Task: estimate the r2SCAN+rVV10 result for a single S atom on free-standing monolayer 1H-WSe2 with two Se vacancies, one per face, as close together as possible (at the penetration transition state) (remark: bonds of the sheet break open).
Answer: harmonic wavenumber ν̃ of the highest-frequency guest mode (rigid membrane) 469 1/cm, 2nd largest harmonic wavenumber from the guest-only partial Hessian (sheet frozen) 466 1/cm and harmonic vibrational frequency of the guest, 3rd highest, sheet atoms fixed, negative = imaginary -102 1/cm

Task: estimate the r2SCAN+rVV10 result for one S atom on free-standing monolayer 1H-MoS2 with two S vacancies, one in each face and as close as they can be (at the penetration transition state) (remark: bonds of the sheet break open; changing places with one of the sheet's atoms may be far easier).
Answer: harmonic wavenumber ν̃ of the highest-frequency guest mode (rigid membrane) 498 1/cm, 2nd largest harmonic wavenumber from the guest-only partial Hessian (sheet frozen) 497 1/cm and harmonic vibrational frequency of the guest, 3rd highest, sheet atoms fixed, negative = imaginary -184 1/cm